{"formula": "non-crystalline InGaZnO₄", "case": "O atom (bonded to 1 In, 1 Ga and 1 Zn; 2.82 Å from the defect) at an O vacancy (charge 0; the missing O was bonded to 1 In, 1 Ga and 1 Zn; nearest metals In at 1.6 Å, Ga at 1.6 Å, Zn at 2.7 Å, Zn at 3.1 Å and Ga at 3.4 Å)", "xc": "DFT-r2SCAN", "remark": "not checked against measurements; a learned potential made the glass; with the core hole its sign may differ", "ΔEB(O 1s, initial state) with respect to the pristine-film O average [eV]": 0.08, "initial-state O 1s core-level binding energy shift relative to the same atom in the defect-free structure [eV]": 0.27}